First-principles data

Formula  Space group  System  Functional  Remark  Adsorption energy per N atom (against ½ N2, negative if bound, without zero-point energy) [eV]
orthorhombic NiSi (nickel monosilicide)  Pnma  freestanding 3 nm (010) film, 18 layers of atoms, upper face decorated with ordered nitrogen adatoms at an areal density of 3.5 nm⁻²  RPBE on rescaled r2SCAN geometries  not checked against measurements  -0.60